First-principles data

| formula | case | method | remark | Zn 2p3/2 core ionization energy (relative to the vacuum level of the surface with no adsorbate, calibrated using one experimental peak) [eV] |
|---|---|---|---|---|
| hydroxylated wurtzite ZnO(0001), with 5.6 bridging OH per nm² | surface Zn atom (bonded to 4 O, and to O of the adsorbate; 1.2 Å below the adsorbate-free surface's top heavy atom) beside reacted H2O2 (split into HO2 (on Zn) and H (on O)), coverage 0.92 per nm² | HSE06 ΔSCF on r2SCAN+rVV10 geometries | the slab has an unscreened polarization field; the slab's own field lowers the top's lines by roughly 0.2 eV against the substrate's; its calibration, in a metal, may not carry over; other products may be lower | 1024.17 |